Simulation summary

Q: What does DFT (r2SCAN) give for MgCuAl3 (Pnma)?
A: The calculated bandgap is 0.0 eV.

Task: estimate the r2SCAN+rVV10 result for C14H12Br2HgN2O4 (C2/c).
Answer: Bader volume averaged over N sites 13.7 Å3, Bader volume averaged over H sites 6.4 Å3, Bader volume averaged over Hg sites 23.8 Å3, Bader volume averaged over C sites 9.0 Å3, Bader volume averaged over O sites 15.7 Å3 and Bader volume averaged over Br sites 38.4 Å3

Q: What does r2SCAN+U give for Ag3 F6 Ni1 (P2_1/c)?
A: The electron effective mass along [010] is 1.0 m_0 and the conduction-band effective mass along a is 4.4 m_0.

Task: estimate the DFT (r2SCAN) result for Sr3Au3Zn2 (Cmcm).
Answer: number of 5d electrons per gold atom in filled states 9.8, normalized first moment of the occupied Au 5d projected density of states about E_F -4.74 eV, number of 3d electrons per zinc atom in filled states 10 and normalized first moment of the occupied Zn 3d projected density of states about E_F -7.56 eV

Q: What does DFT (r2SCAN) give for Ca8 Ga1 Sn2 (C2/m)?
A: The D(E_F) is 0.44 per eV per atom.

Q: What does r2SCAN+U give for Mg1 Mn4 O8 (R-3m)?
A: The magnetic Curie temperature is 73 K, the magnetic transition temperature (MFA) is 149 K, the Weiss temperature θ_W is 17 K, the magnon bandwidth W is 47 meV, the spin wave stiffness D is 59 meV Å² and the exchange stiffness constant is 0.63 pJ/m.

Task: estimate the hybrid DFT (HSE06) result for Lu5 O24 Y11 (P1).
Answer: calculated direct band gap 5.59 eV, calculated band-gap energy (incl. SOC) 5.56 eV and calculated smallest direct gap including spin–orbit coupling (SOC) 5.57 eV

Q: What does r2SCAN+rVV10 give for Ba1 Na2 S2 (P-3m1)?
A: The nearest-neighbour Na–S distance is 2.80 angstrom and the nearest-neighbour Ba–S distance is 3.20 angstrom.

Task: estimate the DFT (r2SCAN) result for Ac2 O4 Pt1 (Cmce).
Answer: number of 2p electrons per oxygen atom in filled states 4.7 and occupied O 2p band center relative to the valence band maximum -2.51 eV

Task: estimate the DFT (r2SCAN) result for Al1 Au6 Hf1 (C2/m).
Answer: interband imaginary permittivity ε″ at 3 eV 14 and interband imaginary permittivity ε″ at 5 eV 6.8

Task: estimate the r2SCAN+rVV10 result for As1 S3 Y1 (Ama2).
Answer: inverse volume compressibility 19.1 GPa

Task: estimate the DFT (r2SCAN) result for F12 Mg3 Na1 Rb4 (Im-3m).
Answer: nearest-neighbour Mg–F distance 1.92 angstrom, nearest-neighbour Na–F distance 2.23 angstrom and nearest-neighbour Rb–F distance 2.93 angstrom